Simulation summary

Q: What does PBE give for a ZnHg<sub>2</sub>S<sub>2</sub>Se(11-20) slab (P3m1, #156) (8.3 Å film)?
A: The mean NN distance is 2.449 Å, the film thickness t from the outermost nuclear positions is 7.201 Å and the shortest nearest-neighbor distance is 2.291 Å.